{"formula": "monoclinic ordered ZrSi0.75Ge0.25", "sg": "P2/m, No. 10", "xc": "GGA-PBEsol", "average distance from the Zr site to its 12 nearest neighbors [angstrom]": 2.973}